formula & system & theory & remark & result \\
\hline
the reaction RhF* → Rh* + F* on Rh(111) precovered with 11.9 Zn per nm² & 1.01 nm² cell & RPBE//rev-vdW-DF2 & the surface itself rearranges; the layer rearranges into a higher form than its reference, and a lower one may exist & activation barrier for the back reaction starting from separately adsorbed products 0.31 eV \\
CoCl$_{2}$* → CoCl* + Cl* on I-precovered, Si-terminated CoSi$_{2}$(111) (6.3 I/nm²) & cell cross-section 1.12 nm^2 & RPBE//rev-vdW-DF2 & the layer has a lower arrangement that the search missed; the saddle has no imaginary mode on a rigid slab; counts from the reactant's rearranged layer; the top may be too high, as its layer is in a higher form than the reactant's & activation barrier for the back reaction starting from separately adsorbed products 1.45 eV; transition-state energy relative to the gas-phase reactant 0.06 eV; transition-state energy relative to that on the clean surface, both referenced to the gas phase 2.12 eV \\
the reaction SiH2I2* → SiH2I* + I* on Ni/Si-terminated NiSi(111) precovered with 1.9 Me-amd per nm² & 1.54 nm² cell, Me-amd: N,N'-dimethylacetamidinate & optB88-vdW//rev-vdW-DF2 & the same calculation in rev-vdW-DF2 missed its lab check on clean surfaces' barriers; the layer rearranges into a higher form than its reference, and a lower one may exist; the saddle has no imaginary mode on a rigid slab; the search may have missed a lower arrangement of the layer; the barrier may be too low, as DFT didn't follow the whole path & activation barrier for the back reaction starting from separately adsorbed products 1.29 eV \\